Calculated properties

When NiRhAl2 (Fm-3m) is calculated with r²SCAN, the formation energy is -0.9 eV/atom. When ScAgS2 (P3m1) is calculated with r²SCAN, the formation energy is -1.4 eV/atom. We ran LDA on MgGeZn₂O₄ (Pmm2) (remark: doubtful: it includes the strain energy of another functional's geometry) and found that its formation energy is -1.8 eV/atom. When CuTi₄Sc (P4/mmm) is calculated with PBEsol, the formation energy is 0.0 eV/atom.